Hf2InN (P63/mmc) by OFR2 -> heat of formation -1.2 eV atom⁻¹
ZrNbAlC (P-6m2) by PET-MAD-S 1.6 (machine-learned potential) -> heat of formation -0.7 eV atom⁻¹
Sc4In3N7 (No. 166) by vdW-DF2 (remark: doubtful: it includes the strain energy of another functional's geometry) -> heat of formation -0.9 eV atom⁻¹
ordered Ta1.5Nb2.5Au (No. 38) by DFT (PBEsol) -> heat of formation -0.1 eV atom⁻¹